Formula	Space group	Case	Method	Remark	Electron band mass [mₑ]
Ca2PbBr6	No. 12	2D form, 1 ML	r2SCAN+D3(BJ)	-	0.71
Hf3Zr2S4Se6	Cm	sheet, 1 layer	r2SCAN+D3(BJ)	doubtful	0.41
CaPb2O2Cl2	C2/m	-	HSE06	-	0.48
LiLuS2	No. 141	-	PBEsol	-	0.33
In3Ga3PAs5	No. 1	-	r2SCAN	-	0.04
LiO2Cl	No. 138	2D form, N = 2 layers	r2SCAN	-	0.88
Ba4Bi2S	No. 139	-	AM05	-	0.08
lithium niobate-type zinc metagermanate	-	-	PBEsol	-	0.22
Pb6Se5Te	No. 12	-	revTPSS	doubtful	0.13
La2TaNbO8	C2	-	r2SCAN	-	2.84
Bi2Sb2S2TeSe3	Cm	-	SCAN	-	0.24
ordered Al2Sn0.5Si0.5Te	No. 82	-	TASK	-	0.34
Cs2Pb2STe2	No. 12	-	r2SCAN	-	0.65
Na4Ag2SbBi	No. 38	-	LDA	-	0.23
Bi2Sb2S3Se3	Pmc21	-	r2SCAN+D3(BJ)	-	0.43
magnesium metagermanate	No. 11	-	mTASK	-	0.47
Ca2CdI6	No. 162	2D form, N = 2 layers	r2SCAN+rVV10	-	0.63
Rb3NbSeSTe2	No. 8	-	r2SCAN+rVV10	-	1.03
BaHCl2	No. 10	-	PBEsol	doubtful	0.64
TaWReS6	No. 8	-	LDA	-	0.93
Ca2PbI6	No. 162	-	rVV10	-	0.80
AlN	Fm-3m	-	PBEsol	-	0.39
ordered MgGeSb0.5As1.5	No. 5	-	r2SCAN	-	0.10
ordered In0.75Ga0.25Se0.75S0.25	No. 6	2D form, 1 ML	r2SCAN+D3(BJ)	-	0.20